## Co4Mo3Sn2 (No. 164), [1-100]–[0001] shear strain: +3.38%
hybrid DFT (HSE06) results
calculated band gap Eg: 0.00 eV